Computed values

LaLuS₂F₂ (space group C2/m) | r2SCAN | mean distance from La to its 3 nearest neighbours 2.412 Å | mean distance from Lu to its 3 nearest neighbours 2.229 Å
La3LuN2Se2F2 (space group Cm) | r2SCAN | mean distance from La to its 3 nearest neighbours 2.421 Å | mean distance from Lu to its 3 nearest neighbours 2.301 Å